At the ωB97X-D3(BJ) level, the TS of the ligand exchange Ni(CH2CHCH2)2(g) + Si2H6(g) → NiH(CH2CHCH2)(g) + CH2CHCH2SiH2SiH3(g) (on the singlet surface) shows an imaginary frequency ν‡ (absolute value) of 135 cm⁻¹, a length of the additional Ni-Si bond between the two reactants of 2.34 angstrom, a Mayer bond order for the additional inter-reactant Ni-Si bond of 0.43 and a Hirshfeld fragment charge (first reactant) of 0.12 e.
According to B2GP-PLYP-D3(BJ)//ωB97X-D3(BJ), gaseous Ta(NtBu)(NEt2)3 (name: (tert-butylimido)tris(diethylamido)tantalum (TBTDET)) (remark: not checked against measurements) has a vertical ionization energy of 7.03 eV and an adiabatic IE of 6.80 eV.
At the r2SCAN on HSE06 geometries level, C on O's site next to N on O's site in alpha-quartz SiO2 (P3221) (charge 0, spin 1/2, about C1 symmetry, nucleus: Si with 3 O at 1.61 to 1.63 Å and 1 N at 1.76 Å, 2.94 Å from the atom with the most spin) (remark: the isotropic part lacks core polarization) shows an isotropic HFCC of ²⁹Si of -9.03 MHz and an anisotropic ²⁹Si hyperfine constant b (A∥ = a + 2b) of -2.39 MHz.
According to r2SCAN+rVV10, a C atom (bonded to 2 H, C and Al, and to Al of the surface) of intact adsorbed AlEt3 on clean α-Al2O3(0001) surface (adsorbed at an areal density of 0.73/nm²) (remark: at best metastable, as a reacted form is lower) has a min. C-H bond distance of 1.09 angstrom, a maximum C–H bond length of 1.11 angstrom, a bond distance R(C–C) of 1.54 angstrom, a C–Al bond length of 2.29 angstrom, an interatomic distance of the C-Al bond (adsorbate to substrate) of 2.04 angstrom and a z coordinate relative to the highest non-hydrogen atom of the slab without adsorbate of 2.4 angstrom.
At the PBEsol level, Ce-doped polar orthorhombic ZrO2 (Pca2₁) with Ce on 6.25% of cation sites (zero external stress, random alloy modelled by one Zr30Ce2O64 SQS) shows a lattice parameter a of 5.274 angstrom, a lattice constant b of 5.077 angstrom and a lattice constant c of 5.098 angstrom.
At the r2SCAN + T-matrix and Boltzmann transport level, an interstitial H atom in zinc-blende AlAs (F-43m) (q = +1, defect density 1×10²⁰ cm⁻³, without phonon-carrier scattering) (remark: this method missed its lab check on dopants that give free carriers; the defect's scattering is probably a little low; rough, as an atom is too loosely held to be harmonic) shows an average phonon-defect scattering rate at 0.5 THz of 0.078 ns⁻¹, an average phonon-defect scattering rate at 1 THz of 2.0 ns⁻¹, an average phonon-defect scattering rate at 1.5 THz of 36 ns⁻¹, an average phonon-defect scattering rate at 2 THz of 140 ns⁻¹, an average phonon-defect scattering rate at 3 THz of 58 ns⁻¹ and an average phonon-defect scattering rate at 4 THz of 34 ns⁻¹.
According to rev-vdW-DF2 with HSE06 band edges, an interstitial Al atom in argutite (GeO2) (Δμi = 0 for all elements, relative to the elemental phases) (remark: a lower state may be missing; an unsure finite-size correction; not checked against measurements) has an energy of defect formation with the Fermi level at the gap centre of -2.46 eV and a thermodynamically stable charge state at EF = E_VBM + Eg/2 of 3 e.
At the RPBE//rev-vdW-DF2 level, the reaction MoCp2* → Mo(Cp)* + (Cp)* on Mo(110) (remark: this method puts whole depositions too far uphill) shows an energy of reaction with all species adsorbed separately of 0.15 eV.